Simulation summary

[r²SCAN+D4+SOC] ordered LuSe₀.₂₅S₀.₇₅ (#221) (remark: doubtful: it includes the strain energy of another functional's geometry): energy of mixing from LuS and LuSe in the Fm-3m structure = 22.60 meV/atom